CNH on the Si/Ti-terminated (0001) surface of Ti₅Si₃ | rev-vdW-DF2 (remark: this method missed its lab check; the program warned about an electronic state; an adsorbed atom has sunk below the surface) | formation energy taking CH₄(g), NH₃(g) and H₂(g) as reference states -0.16 eV
atomic H on Si-terminated Mo₃Si(110) with 14.8 Si per nm² preadsorbed, supercell area of 1.35 nm² | r2SCAN+rVV10//rev-vdW-DF2 (remark: the same calculation in rev-vdW-DF2 missed its lab check on clean surfaces; the surface itself rearranges; the layer has a lower arrangement that the search missed) | ΔE_f (vs. H₂(g)) -0.20 eV | ΔΔE_ads vs. clean surface (positive = weaker binding) -0.06 eV
Ni(PF₃)₃ adsorbed on the (101̄1) facet of Ni₂Al₃ with Al as the terminating layer | RPBE//rev-vdW-DF2 (remark: the same calculation in rev-vdW-DF2 missed its lab check; some starts fell apart, so it may be short-lived) | E_form using solid Ni and HF, PH₃ and H₂ gases as references -4.74 eV
SiH₂Cl on Si-terminated NiSi₂(111) with 9.5 Cl atoms per nm² preadsorbed, supercell area of 1.15 nm² | rev-vdW-DF2 (remark: this method missed its lab check on clean surfaces; the surface itself rearranges; the layer rearranges into a higher form than its reference, and a lower one may exist) | formation energy taking SiH₄(g), HCl(g) and H₂(g) as reference states -0.24 eV | ΔΔE_ads vs. clean surface (positive = weaker binding) 1.28 eV
cyclo[CCHCHCHCH] adsorbed on Al/Cu-terminated η2-CuAl(001) (axes b < c < a) | rev-vdW-DF2 (remark: this method missed its lab check) | formation energy referenced to gas-phase CH₄ and H₂ 5.09 eV
rhodium aluminide (Pm3̄m), neutral Rh vacancy, chemical potentials bounded by the elemental phases or spontaneous vacancy formation, competing compounds not considered | PBEsol on r2SCAN geometries (remark: not checked against measurements) | defect formation energy (Rh-rich) 1.94 eV | defect formation energy (Al-rich) 0.00 eV
vacancy on the Ga site near the interface of SiO₂ on both polar surfaces of Al₀.₂₅Ga₀.₇₅N, 0.8 Å into the Al0.25Ga0.75N from interface 1, the metal face, (0001), of Al0.25Ga0.75N against SiO2, at a site bonded to 3 N + 1 O, Fermi level at the VBM of Al0.25Ga0.75N, against α-Ga | HISS (remark: one site in one model; includes a wider rearrangement of the stack; not converged with the cell's size; a hybrid's energy for a metal is a doubtful reference; not checked against measurements) | formation energy, charge state -1 9.33 eV | formation energy, charge state -3 15.07 eV
interstitial H in the near-interface region of the Al₂O₃/Al₀.₂₅Ga₀.₇₅N(0001) system, 4.6 Å on the Al₂O₃ side of interface 2 (N-face Al₀.₂₅Ga₀.₇₅N(0001̄)/a-Al₂O₃), bonded to 1 O at charge +1 and 1 Al at charge -1, E_F = VBM(Al₀.₂₅Ga₀.₇₅N), reservoir: H₂ molecules | HSE06 (remark: one site in one model; its depth differs with its charge; not checked against measurements) | formation energy, charge state +1 -2.46 eV
interstitial H near the a-La₂O₃/a-HfO₂ interface, amorphous La₂O₃ layer, 0.7 Å away from interface 1, bonded to 1 oxygen when the charge is +1, and to 1 hafnium and 2 lanthanum when it is -1, Fermi level at the top of the valence band of amorphous La₂O₃, with respect to H₂ molecules | HSE06 (remark: one site in one model; its depth differs with its charge; not checked against measurements) | formation energy, charge state +1 -2.35 eV
CH₃CH₂CH adsorbed on the (110) facet of Mo₅Si₃ with Si as the terminating layer | r2SCAN+rVV10//rev-vdW-DF2 (remark: the same calculation in rev-vdW-DF2 missed its lab check) | formation energy referenced to gas-phase CH₄ and H₂ 1.90 eV
BHOC(CF₃)(CHC(CF₃)(O)) on Ir(100) | rev-vdW-DF2 (remark: this method missed its lab check) | E_f vs. BH₃(g), H₂O(g), CH₄(g), HF(g) and H₂(g) 5.62 eV
atomic H on Ni₂Si(100) (δ phase, axes b < a < c, Ni-terminated) precovered with 5.7 SiCl per square nanometre, supercell area of 1.05 nm² | RPBE//rev-vdW-DF2 (remark: the same calculation in rev-vdW-DF2 missed its lab check on clean surfaces) | ΔE_f (vs. H₂(g)) -0.06 eV | ΔΔE_ads vs. clean surface (positive = weaker binding) 0.12 eV
CH2CHCH2 adsorbed on Si-terminated MnP-type RhSi(011) (axes b < a < c) precovered with 10.1 Si per nm², 1.58 nm² cell | optB88-vdW//rev-vdW-DF2 (remark: the same calculation in rev-vdW-DF2 missed its lab check on clean surfaces; the surface itself rearranges; an adsorbed state may be short-lived; the search may have missed a lower arrangement of the layer) | formation energy referenced to gas-phase CH₄ and H₂ 1.91 eV | ΔΔE_ads vs. clean surface (positive = weaker binding) -0.20 eV
SiH₃SiH₂SiH₂* on Si-terminated NbSi₂(101̄2) precovered by N(CH₃)₂* at 3.9 nm⁻², supercell area of 1.53 nm² | rev-vdW-DF2 (remark: this method missed its lab check on clean surfaces; the layer rearranges into a higher form than its reference, and a lower one may exist; an adsorbate has partly split; an adsorbed state may be short-lived) | formation energy referenced to gas-phase SiH₄ and H₂ -0.51 eV | ΔΔE_ads vs. clean surface (positive = weaker binding) 1.18 eV
Si vacancy near the interface in a HfO₂/SiO₂/Si(110) stack, 0.6 Å into the Si from interface 4, the lower (110) face of Si against SiO2, at a site bonded to 1 O + 3 Si, Fermi level at the VBM of Si, against Si | HSE06 (remark: one site in one model; the defect moves or rebonds away from this site; includes a wider rearrangement of the stack; not checked against measurements) | formation energy, charge state 0 2.62 eV
interstitial O near the a-La₂O₃/a-SiO₂ interface, 4.4 Å into the amorphous La2O3 from interface 1, bonded to 2 La + 1 Si at charge +2, bonded to 2 La + 1 Si at charge -2, Fermi level at the VBM of amorphous La2O3, against O2 molecules | r2SCAN (remark: one site in one model; includes a wider rearrangement of the stack; the defect moves or rebonds away from this site; its depth differs with its charge; not checked against measurements) | formation energy, charge state -2 1.62 eV
interstitial O₂ molecule in amorphous In-Ga-Zn oxide (In:Ga:Zn = 1:4:1), void-adjacent site average, E_F = E_CBM, vs. O₂(g) | HSE06 (remark: a learned potential made the glass; not checked against measurements, and a related check on crystals missed; without dispersion) | formation energy of the defect in the 0 charge state 1.23 eV | formation energy of the defect in the -1 charge state 0.39 eV | formation energy of the defect in the -2 charge state -0.31 eV
gallium on the hafnium site near the interface of a-HfO₂ on a-InGa₃Zn₂O₈, 5.8 Å into the amorphous HfO2 from interface 2, at a site bonded to 7 O, Fermi level at the VBM of amorphous InGa3Zn2O8, against α-Ga and hcp Hf | r2SCAN (remark: one site in one model; includes a wider rearrangement of the stack; not checked against measurements) | formation energy, charge state -1 7.08 eV
SiH3SiH2 adsorbed on Mo(321) precovered with 5.4 I per nm², 1.11 nm² cell | optB88-vdW//rev-vdW-DF2 (remark: the same calculation in rev-vdW-DF2 missed its lab check on clean surfaces; an adsorbate has partly split; an adsorbed state may be short-lived) | formation energy referenced to gas-phase SiH₄ and H₂ -1.26 eV | ΔΔE_ads vs. clean surface (positive = weaker binding) 1.77 eV
interstitial hydrogen near the interfaces of SiO₂ with the two polar faces of 4H-SiC (model 3), 2.0 Å into the amorphous SiO2 from interface 2, the C face, (000-1), of 4H-SiC against SiO2, bonded to 1 C at charge +1, bonded to 1 C at charge -1, Fermi level at the VBM of 4H-SiC, against H2 molecules | HSE06 (remark: one site in one model; includes a wider rearrangement of the stack; its depth differs with its charge; not checked against measurements) | formation energy, charge state -1 1.38 eV
adsorbed cyclo-C(CH)CHCHCHCH on the (100) surface of rhodium | optB88-vdW//rev-vdW-DF2 (remark: the same calculation in rev-vdW-DF2 missed its lab check) | formation energy referenced to gas-phase CH₄ and H₂ 4.74 eV
interstitial O near the interface of monoclinic HfO2(001) on amorphous SiO2, 5.5 Å into the amorphous SiO2 from interface 1, bonded to 1 O at charge +2, bonded to 2 Si at charge -2, Fermi level at the VBM of monoclinic HfO2, against O2 molecules | HSE06 (remark: one site in one model; includes a wider rearrangement of the stack; the defect moves or rebonds away from this site; its depth differs with its charge; not checked against measurements) | formation energy, charge state +2 -3.04 eV
interstitial H near the Ge(001)/Al₂O₃ interface, 0.7 Å into the amorphous Al2O3 from interface 1, the upper (001) face of Ge against Al2O3, bonded to 1 O at charge +1, bonded to 1 O at charge -1, Fermi level at the VBM of Ge, against H2 molecules | r2SCAN (remark: one site in one model; includes a wider rearrangement of the stack; the H stays a proton, with its electrons on the stack's own atoms; its depth differs with its charge; not checked against measurements) | formation energy, charge state -1 -1.06 eV
interstitial H in the near-interface region of the HfO₂/In-terminated InAs(001) system, 1.8 Å into the InAs from interface 1, the upper cation-terminated (001) face of InAs against HfO2, bonded to 1 O at charge +1, bonded to 1 In at charge -1, Fermi level at the VBM of InAs, against H2 molecules | r2SCAN (remark: one site in one model; its depth differs with its charge; not checked against measurements) | formation energy, charge state +1 -0.50 eV
interstitial O near the interface of Hf₀.₅Zr₀.₅O₂/SiO₂ on Si(001), 1.5 Å into the amorphous SiO2 from interface 2, the first interface of SiO2 with Hf0.5Zr0.5O2, bonded to 1 O + 1 Si at charge 0, bonded to 2 Si at charge -2, Fermi level at the VBM of Si, against O2 molecules | r2SCAN (remark: one site in one model; not converged with the cell's size; not checked against measurements) | formation energy, charge state -2 -0.87 eV
SiH₂CH₃ on Ni/Si-terminated NiSi(111) + 1.9 Me-amd/nm² precoverage, 1.54 nm² cell, Me-amd: N,N'-dimethylacetamidinate | rev-vdW-DF2 (remark: this method missed its lab check on clean surfaces; the layer rearranges into a higher form than its reference, and a lower one may exist; the search may have missed a lower arrangement of the layer) | formation energy taking CH₄(g), SiH₄(g) and H₂(g) as reference states -0.56 eV
interstitial O near the a-Al₂O₃/a-In₃GaZn₂O₈ interface, 6.2 Å into the amorphous In3GaZn2O8 from interface 2, bonded to 1 In + 2 O at charge +2, bonded to 2 In + 1 Zn at charge -2, Fermi level at the VBM of amorphous In3GaZn2O8, against O2 molecules | r2SCAN (remark: one site in one model; not checked against measurements) | formation energy, charge state +1 0.16 eV | formation energy, charge state 0 0.45 eV
HfCp2N adsorbed on Hf/N-terminated HfN(100) | r2SCAN+rVV10//rev-vdW-DF2 (remark: the same calculation in rev-vdW-DF2 missed its lab check; an adsorbate's ring lies on the surface, and has nearly left its metal) | E_form using solid Hf and CH₄, NH₃ and H₂ gases as references 8.59 eV
O_i in a-In-Zn-O (In:Zn = 2:1), at a site where it rests at charge 0 as a peroxide ion, with O bonded to In at 2.16 Å, In at 2.36 Å, In at 2.43 Å, In at 2.57 Å, and O bonded to In at 2.20 Å, In at 2.31 Å, Fermi level at the conduction band minimum, against ½O2 | r2SCAN (remark: a learned potential made the glass; not checked against measurements, and a related check on crystals missed; a single hole may be bound too weakly; one site in one model; a lower form of another sort isn't counted) | formation energy of the defect in the -1 charge state 0.48 eV
CH₃C(CH)C(CH₂)CH₃ on the Al/Ru-terminated (110) surface of RuAl | rev-vdW-DF2 (remark: this method missed its lab check) | formation energy referenced to gas-phase CH₄ and H₂ 4.13 eV
O_i in a-Ga-Zn-O (Ga:Zn = 1:1), site adopting a peroxide structure at charge 0, where one O sits 1.92 and 1.93 Å from two Ga and the other 2.04 and 2.13 Å from two Zn, electron chemical potential at the CBM, energies relative to ½O₂ | DD-PBE0 (remark: a learned potential made the glass; not checked against measurements, and a related check on crystals missed; one site in one model; may include the glass's own relaxation; includes a lasting rearrangement of the glass) | formation energy of the defect in the -2 charge state -2.91 eV
vacant As site close to the coherent, pseudomorphic In₀.₅Ga₀.₅P/GaAs(001) interface, 7.7 Å into the GaAs from interface 1, at a site bonded to 4 Ga, Fermi level at the VBM of GaAs, against grey As | HISS (remark: one site in one model; the defect moves or rebonds away from this site; not converged with the cell's size; not checked against measurements) | formation energy, charge state -2 6.53 eV | formation energy, charge state -3 7.35 eV